vistepite (B2H2Mn4O18Si4Sn) by r2SCAN+U -> VB effective density of states at 300 K 3.9e+20 cm^-3, energy offset ΔE to the next same-spin valence band 0.00 eV, magnitude of the VBM offset between spin channels 0.09 eV